Task: estimate the r2SCAN result for sulfur diffusing along a symmetric Σ3 (112)[1-10] tilt boundary in FCC iridium (remark: this method missed its lab check).
Answer: E_m of the substitutional S–Ir vacancy pair along [1-10] 1.75 eV, E_m of the substitutional S–Ir vacancy pair along [11-1] 1.74 eV, sulfur interstitial or interstitialcy migration barrier in the [1-10] direction 0.52 eV and sulfur interstitial or interstitialcy migration barrier in the [11-1] direction 3.03 eV